We ran PBEsol + Boltzmann transport with a constant relaxation time on NiAs2 [Pbca] (r2SCAN structure, axes a < b < c) (remark: the same calculation in r2SCAN missed its lab check on Hall coefficients for a constant mean free path; a component's sign depends on the scattering that is assumed) and found that its normal Hall coefficient at 295 K (low field along a, negative for n-type conduction) is -14.4 ×10⁻¹⁰ m³/C, its low-field Hall coefficient R0 for H ∥ b at T = 295 K is -7.00 ×10⁻¹⁰ m³/C, its ordinary part of the weak-field Hall coefficient at 295 K for H//c (RH < 0 if electron-like) is -6.26 ×10⁻¹⁰ m³/C and its ordinary RH at 295 K (low-field limit, directional average, negative if electron-like) is -9.23 ×10⁻¹⁰ m³/C.
When C40 NbSi2 (crystal structure from r2SCAN) is calculated with PBEsol + Boltzmann transport with a constant mean free path (remark: the same calculation in r2SCAN missed its lab check; the mean Hall coefficient's sign depends on the scattering that is assumed), the normal Hall coefficient at 295 K (low field along a, negative for n-type conduction) is 1.28 ×10⁻¹⁰ m³/C, the ordinary part of the weak-field Hall coefficient at 295 K for H//c (RH < 0 if electron-like) is 3.52 ×10⁻¹⁰ m³/C and the ordinary RH at 295 K (low-field limit, directional average, negative if electron-like) is 2.03 ×10⁻¹⁰ m³/C.
When fluorite-type PtSn2 [Fm-3m] (r2SCAN structure) is calculated with r²SCAN with spin–orbit coupling + Boltzmann transport with a constant mean free path (remark: the same calculation in r2SCAN missed its lab check; the mean Hall coefficient's sign depends on the scattering that is assumed), the ordinary Hall coefficient R0 in the weak-field limit at 295 K (negative for electron-like carriers) is -0.095 ×10⁻¹⁰ m³/C.
We ran PBEsol + Boltzmann transport with a constant mean free path on Re3As7 [Im-3m] (r2SCAN structure) (remark: the same calculation in r2SCAN missed its lab check; the mean Hall coefficient's sign depends on the scattering that is assumed) and found that its ordinary Hall coefficient R0 in the weak-field limit at 295 K (negative for electron-like carriers) is -1.18 ×10⁻¹⁰ m³/C.
We ran r²SCAN + Boltzmann transport with a constant relaxation time on rock-salt LaSe [Fm-3m, No. 225] (crystal structure from r2SCAN) (remark: this method missed its lab check on Hall coefficients for a constant mean free path; without dispersion, so weakly bound layers or chains may lie too far apart) and found that its ordinary Hall coefficient R0 in the weak-field limit at 295 K (negative for electron-like carriers) is -3.14 ×10⁻¹⁰ m³/C.
We ran LAK + Boltzmann transport with a constant relaxation time on D011 Al3Ni (r2SCAN cell and atomic positions, with b > a > c) (remark: the same calculation in r2SCAN missed its lab check on Hall coefficients for a constant mean free path; a component's sign depends on the scattering that is assumed) and found that its normal Hall coefficient at 295 K (low field along a, negative for n-type conduction) is 4.12 ×10⁻¹⁰ m³/C, its low-field Hall coefficient R0 for H ∥ b at T = 295 K is -2.74 ×10⁻¹⁰ m³/C, its ordinary part of the weak-field Hall coefficient at 295 K for H//c (RH < 0 if electron-like) is 0.514 ×10⁻¹⁰ m³/C and its ordinary RH at 295 K (low-field limit, directional average, negative if electron-like) is 0.631 ×10⁻¹⁰ m³/C.
We ran r²SCAN + Boltzmann transport with a constant mean free path on Sc3Ni2Si3 [Cmcm, No. 63] (structure optimized with r2SCAN, axes chosen so that c > b > a) (remark: this method missed its lab check) and found that its normal Hall coefficient at 295 K (low field along a, negative for n-type conduction) is -3.73 ×10⁻¹⁰ m³/C, its low-field Hall coefficient R0 for H ∥ b at T = 295 K is 5.41 ×10⁻¹⁰ m³/C, its ordinary part of the weak-field Hall coefficient at 295 K for H//c (RH < 0 if electron-like) is 8.55 ×10⁻¹⁰ m³/C and its ordinary RH at 295 K (low-field limit, directional average, negative if electron-like) is 3.41 ×10⁻¹⁰ m³/C.
We ran LAK + Boltzmann transport with a constant relaxation time on Mg4Ir7As6 [Im-3m, No. 229] (crystal structure from r2SCAN) (remark: the same calculation in r2SCAN missed its lab check on Hall coefficients for a constant mean free path) and found that its ordinary Hall coefficient R0 in the weak-field limit at 295 K (negative for electron-like carriers) is 5.58 ×10⁻¹⁰ m³/C.
We ran LAK + Boltzmann transport with a constant mean free path on BaAuSn3 [I4mm, No. 107] (crystal structure from r2SCAN) (remark: the same calculation in r2SCAN missed its lab check; so anisotropic that a polycrystal's value can lie far from the mean) and found that its normal Hall coefficient at 295 K (low field along a, negative for n-type conduction) is 14.5 ×10⁻¹⁰ m³/C, its ordinary part of the weak-field Hall coefficient at 295 K for H//c (RH < 0 if electron-like) is 8.89 ×10⁻¹⁰ m³/C and its ordinary RH at 295 K (low-field limit, directional average, negative if electron-like) is 12.7 ×10⁻¹⁰ m³/C.
When Nb4CoP [P4/mcc, No. 124] (crystal structure from r2SCAN) is calculated with HSE06 + Boltzmann transport with a constant relaxation time (remark: the same calculation in r2SCAN missed its lab check on Hall coefficients for a constant mean free path; the mean Hall coefficient's sign depends on the scattering that is assumed), the normal Hall coefficient at 295 K (low field along a, negative for n-type conduction) is -27.8 ×10⁻¹⁰ m³/C, the ordinary part of the weak-field Hall coefficient at 295 K for H//c (RH < 0 if electron-like) is -26.3 ×10⁻¹⁰ m³/C and the ordinary RH at 295 K (low-field limit, directional average, negative if electron-like) is -27.3 ×10⁻¹⁰ m³/C.
We ran r²SCAN + Boltzmann transport with electron-phonon scattering on CsCl-type LuIr (remark: this method missed its lab check on Hall coefficients for a constant mean free path; may not be converged) and found that its ordinary Hall coefficient R0 in the weak-field limit at 295 K (negative for electron-like carriers) is 6.45 ×10⁻¹⁰ m³/C and its lattice-scattering-limited Hall mobility at 295 K is 190 cm²/Vs.
We ran LAK + Boltzmann transport with a constant mean free path on SrAu3Ge [P4/nmm, No. 129] (crystal structure from r2SCAN) (remark: the same calculation in r2SCAN missed its lab check) and found that its normal Hall coefficient at 295 K (low field along a, negative for n-type conduction) is -3.97 ×10⁻¹⁰ m³/C, its ordinary part of the weak-field Hall coefficient at 295 K for H//c (RH < 0 if electron-like) is -1.29 ×10⁻¹⁰ m³/C and its ordinary RH at 295 K (low-field limit, directional average, negative if electron-like) is -3.08 ×10⁻¹⁰ m³/C.
When BaPb [Cmcm, No. 63] (r2SCAN cell and atomic positions, with b > a > c) is calculated with r²SCAN with spin–orbit coupling + Boltzmann transport with a constant mean free path (remark: the same calculation in r2SCAN missed its lab check; a component's sign depends on the scattering that is assumed; so anisotropic that a polycrystal's value can lie far from the mean), the normal Hall coefficient at 295 K (low field along a, negative for n-type conduction) is -50.4 ×10⁻¹⁰ m³/C, the low-field Hall coefficient R0 for H ∥ b at T = 295 K is 11.8 ×10⁻¹⁰ m³/C, the ordinary part of the weak-field Hall coefficient at 295 K for H//c (RH < 0 if electron-like) is -39.2 ×10⁻¹⁰ m³/C and the ordinary RH at 295 K (low-field limit, directional average, negative if electron-like) is -25.9 ×10⁻¹⁰ m³/C.
When Li2Ta3N5 [C2/m] (r2SCAN structure, axes b < c < a) is calculated with r²SCAN with spin–orbit coupling + Boltzmann transport with a constant mean free path (remark: the same calculation in r2SCAN missed its lab check; so anisotropic that a polycrystal's value can lie far from the mean), the ordinary RH at 295 K (low-field limit, directional average, negative if electron-like) is -5.25 ×10⁻¹⁰ m³/C.
When LuNi2 Laves phase [Fd-3m] (r2SCAN structure) is calculated with LAK + Boltzmann transport with a constant mean free path (remark: the same calculation in r2SCAN missed its lab check), the ordinary Hall coefficient R0 in the weak-field limit at 295 K (negative for electron-like carriers) is 1.79 ×10⁻¹⁰ m³/C.
When YIrSi [Pnma, No. 62] (DFT-r2SCAN optimised structure, b0 < a0 < c0) is calculated with r²SCAN + Boltzmann transport with a constant mean free path (remark: this method missed its lab check; the mean Hall coefficient's sign depends on the scattering that is assumed; the bands' parts of the mean Hall coefficient nearly cancel, so unequal scattering could change even its sign), the normal Hall coefficient at 295 K (low field along a, negative for n-type conduction) is 2.89 ×10⁻¹⁰ m³/C, the low-field Hall coefficient R0 for H ∥ b at T = 295 K is 1.13 ×10⁻¹⁰ m³/C, the ordinary part of the weak-field Hall coefficient at 295 K for H//c (RH < 0 if electron-like) is -7.17 ×10⁻¹⁰ m³/C and the ordinary RH at 295 K (low-field limit, directional average, negative if electron-like) is -1.05 ×10⁻¹⁰ m³/C.